Simulation summary

crystal & space group & case & method & remark & result \\
\hline
bare InAs(110) & - & Cl atom (in ClMoO2; bonded to Mo) of the adsorbed product of the step MoO2Cl2 → MoO2Cl* + Cl*, coverage 0.64 per nm² & HSE06 ΔSCF on r2SCAN+rVV10 geometries & its lab check passed, but had no case like this; the product may have lower forms; less sure, as electrons probably drifted into a level that the hole pulls down & BE(Cl 2p3/2) relative to E_vac of the surface prior to adsorption (single-line experimental calibration) 204.20 eV \\
SiH3N(CH3)2(ads) → N(CH3)2(ads) + SiH3(ads) on the Si-terminated (111) surface of CoSi2 at a CH2CHCH2 precoverage of 6.3 nm⁻² & - & A = 1.12 nm² & harmonic transition-state theory on rev-vdW-DF2 & this method missed its lab check on clean surfaces' barriers; the surface itself rearranges; the barrier may be too high, as the path starts above the reactants' lowest state; the layer rearranges into a higher form than its reference, and a lower one may exist; the search may have missed a lower arrangement of the layer; the barrier may be too low, as DFT didn't follow the whole path; a lower path may have been missed; may be too fast, as any rise to the separated fragments isn't counted & log10 k_fwd (s⁻¹) at 200 °C -66.8; log10 k_fwd (s⁻¹) at 300 °C -53.6; log10 k_fwd (s⁻¹) at 400 °C -44.4 \\
the reaction Si3H8* → SiH3SiH2SiH2* + H* on Si-terminated MnP-type RhSi(011) (axes b < a < c) & - & - & r2SCAN+rVV10//rev-vdW-DF2 & the same calculation in rev-vdW-DF2 missed its lab check; it probably has a faster way to split & activation energy (Ea) relative to the adsorbed reactant state 0.01 eV; TS energy vs. gas-phase reactant -1.34 eV \\
elementary step CHCCHCHC* → CCHCHCC* + H* on the Al/Cu-terminated η2-CuAl(001) surface, with cell axes ordered b < c < a & - & - & harmonic transition-state theory on r2SCAN+rVV10//rev-vdW-DF2 & the same calculation in rev-vdW-DF2 missed its lab check on barriers & log10 k_fwd (s⁻¹) at 200 °C 2.0; log10 k_fwd (s⁻¹) at 300 °C 4.0; log10 k_fwd (s⁻¹) at 400 °C 5.4; log10 of the reverse reaction rate per site in s⁻¹ at unit coverages and 300 °C 5.4 \\
bixbyite In2O3 & Ia-3 & Mg on In's site next to Zr on In's site, charge +1, spin 1/2, on the In site with 6 O at a mean 2.18 Å and the In site with 6 O at a mean 2.19 Å, about C1 symmetry, nucleus: Zr with 6 O at 2.05 to 2.20 Å, part of the defect, 4.98 Å from the atom with the most spin & r2SCAN on HSE06 geometries & the isotropic part is numerically unsure by about 3 MHz; the isotropic part lacks core polarization; in a test radical the isotropic part was over 25% off the all-electron value & isotropic hyperfine parameter a for zirconium-91 0.00 MHz \\
As on Se's site in free-standing monolayer GaSe & - & - & rev-vdW-DF2 & a lower bound, as the guest's own compounds aren't counted; not checked against measurements & neutral-state formation energy at Ga-rich chemical potentials, with solid arsenic as the As source 0.63 eV; neutral-state formation energy at Se-rich chemical potentials, with solid arsenic as the As source 1.68 eV \\
HCOO adsorbed on Ru(10-15) precovered with 1.8 acac per nm² & - & 1.69 nm² cell, acac: acetylacetonate & rev-vdW-DF2 & this method missed its lab check on clean surfaces; the clean surface's cell may differ in width & adsorption energy penalty vs. the clean surface (positive = weaker binding) -0.18 eV \\
wurtzite AlN co-doped with 12.5% Mg and 12.5% Hf on the cation sublattice, with the dopants filling adjacent basal planes one after another & - & Al36Mg6Hf6N48 cell at zero stress, uniform ferroelectric switching through the h-BN-like structure & r2SCAN & the same calculation in r2SCAN+rVV10 missed its lab check; real films switch at far lower fields & homogeneous-switching coercive field from the path's steepest slope, forward 26.8 MV/cm; backward-switching intrinsic Ec, from the steepest gradient of the energy–polarization path 26.8 MV/cm \\